Simulation summary

r2SCAN+rVV10 predicts that the reaction Si-CH3 + CH3OH → Si-OCH3 + CH4 of one molecule with one Si-CH3 bond in amorphous Si36N22C28H54 (SiCN:H, [H] = 39 at.%) (attack on Si bonded to 2 N and 2 C, cleaving one 1.87 Å bond to C that carries 3 H and 1 Si, at 109°, 110° and 114° to that bond, site chosen for low TS energy) (remark: this method missed its lab check on reaction energies; the glass is a bond-switching model) has an E(reacted glass) + E(gas-phase by-product) − E(pristine glass) − E(gas-phase reactant) of -1.56 eV.